Calculated properties

TiFeCoGa (F-43m), (110) surface, 8.1 Å film; LDA; density of states within about 0.2 eV of the Fermi level: 0.923 states/eV per atom; largest spin moment on one atom: 0.000 μB
CaNi2SiAs (I4mm); r²SCAN+rVV10; density of states within about 0.2 eV of the Fermi level: 0.604 states/eV per atom
Cu2ZnAl2 (Pmmn), (100) surface, 4.1 Å film; r²SCAN+rVV10 (remark: doubtful); density of states within about 0.2 eV of the Fermi level: 0.431 states/eV per atom
hexagonal CrNi5 (10-10) surface (P-62m), 7.4 Å thick layer; HSE06; density of states within about 0.2 eV of the Fermi level: 0.206 states/eV per atom; spin polarisation near the Fermi level: -12.22 %; largest spin moment on one atom: 3.131 μB